DFT results

Q: What does revTPSS give for antifluorite rubidium selenide (ε_biax = -0.75% in the (001) plane)?
A: The E_strained − E_unstrained is 0.442 meV atom⁻¹ and the mean in-plane stress σ∥ (positive = tensile) is -0.209 GPa.

Q: What does PET-MAD-S 1.6 (machine-learned potential) give for C11b TaNi2 ([110] axis strained uniaxially by -1%)?
A: The E_strained − E_unstrained is 1.293 meV atom⁻¹ and the tension-positive uniaxial stress is -3.215 GPa.

Q: What does MACE-MPA-0+D3(BJ) (machine-learned potential) give for cristobalite-like boron phosphate (+3% (100) biaxial strain, out-of-plane dimension fixed)?
A: The E_strained − E_unstrained is 11.29 meV atom⁻¹ and the mean in-plane stress σ∥ (positive = tensile) is 5.477 GPa.

Q: What does MACE-MPA-0 (machine-learned potential) give for Li3Ga2 (R-3m, rhombohedral) (+3.6% [0001]/[11-20] shear strain)?
A: The E_strained − E_unstrained is 1.623 meV atom⁻¹ and the shear stress component is 0.951 GPa.